Computed values

Ta2Mo2O11 (R-3m), +1.5% uniaxial strain along [11-20] by PET-OMat-S+D3(BJ) (machine-learned potential) => volume 16 Å³ per atom